BeZnCd2SeTe3 (space group Amm2) was studied in r²SCAN+SOC, where its mean electron effective mass equals 0.13 m_e. iridium dinitride (IrN2) (space group P2_1/c) (under uniaxial strain of -0.75% in the [100] direction) was studied in hybrid DFT (HSE06), where its calculated band gap equals 1.17 eV.